First-principles data

Crystal & Case & Theory & Remark & Initial-state O 1s core-level shift (CLS) from the mean O binding energy in the defect-free film [eV] & Initial-state chemical shift of the O 1s XPS binding energy from the same atom's defect-free value [eV] \\
\hline
low-density a-InGaZnO4 (ρ = 4.75 g/cm³) & O atom (bonded to 2 In and 1 Zn; 1.70 Å from the defect) at interstitial H (charge +1; as a hydroxyl; nearest metals Ga at 2.5 Å, Ga at 2.5 Å, Zn at 2.6 Å, In at 2.9 Å and In at 3.2 Å) & r²SCAN & not checked against measurements; a learned potential made the glass; the structure isn't a minimum in HSE06; without the cell's charged background, about 0.2 eV higher per unit of positive charge; with the core hole its sign may differ & 0.32 & 0.70 \\